Calculated properties

According to RPBE//rev-vdW-DF2, an adlayer of BH on Rh(211) (1.07 nm² cell) has a mean formation energy per adsorbate (0.9 per nm², against BH3(g) and H2(g)) of -1.98 eV, a mean formation energy per adsorbate (3.7 per nm², against BH3(g) and H2(g)) of -1.89 eV, a mean formation energy per adsorbate (5.6 per nm², against BH3(g) and H2(g)) of -1.83 eV, a mean formation energy per adsorbate (11.2 per nm², against BH3(g) and H2(g)) of -1.63 eV, a mean formation energy per adsorbate (16.9 per nm², against BH3(g) and H2(g)) of -1.47 eV and a mean formation energy per adsorbate (18.7 per nm², against BH3(g) and H2(g)) of -1.40 eV.